Simulation summary

NaHg2InS4 (Cm) by HSE06 → theoretical band gap 1.36 eV
stannite Cu2HgGeS4 (I-42m), -1% biaxial strain in the (100) plane by r2SCAN → energy relative to the unstrained cell 1.005 meV/atom, mean in-plane stress, positive in tension -0.817 GPa
Zn2CrSe4 (P-42m) by HSE06 → largest spin moment on one atom 2.505 μB
Hf3NbCN3 (Amm2) by PBEsol (remark: doubtful: two programs disagree under PBEsol) → Poisson's ratio (Hill average) 0.240, longitudinal speed of sound in a polycrystal 6.464 km/s
HfCdO$_{3}$ (R-3), in the unit cell of ZnHfO$_{3}$ by r2SCAN (remark: doubtful) → hole mass (harmonic mean over directions) 1.322 m_e
NaCl-type YC by r2SCAN → energy of formation -0.15 eV/atom
Al$_{2}$Ga$_{2}$B$_{3}$Sb$_{7}$ (R3m) by HSE06 → theoretical band gap 0.22 eV
RbFr$_{3}$BrCl$_{3}$ (Amm2) by PBEsol → energy of formation -1.89 eV/atom
M-Nb$_{2}$O$_{5}$, under uniaxial strain of +1% in the [110] direction by PBEsol → mean electron mass 0.50 m_e; vs observed: Nb2O5 (α): electron mass = 4 m_e (oxygen-deficient, n-type, Seebeck effect)
RhC6N6H3 (P-31m), +1.2% biaxial strain in the (0001) plane by PET-OMat-S (machine-learned potential) → volume 14.1 Å³/atom
Hf2ZrO (Cc), +1% biaxial strain in the (001) plane, other dimensions held by PBEsol → density of states within about 0.2 eV of the Fermi level 0.359 states/eV per atom, energy relative to the unstrained cell 3.720 meV/atom, mean in-plane stress, positive in tension 3.425 GPa
Ga$_{3}$In$_{5}$Te$_{4}$Se$_{4}$ (P3m1), biaxially strained by -1% in the (0001) plane by r2SCAN+D3(BJ) → energy relative to the unstrained cell 1.655 meV/atom, mean in-plane stress, positive in tension -0.836 GPa